Calculated properties

[ωB97M-V/SMD//B3LYP-D4] transition state for hydrolysis of the Y-O bond of the Y(OH)2(H2O)-OY(OH)2(H2O) cluster model of Y2O3 in water, 3 further explicit waters, in pure water, hydrolysis; at this point: Y-O breaks: WBI(Y–O_leaving) = 0.09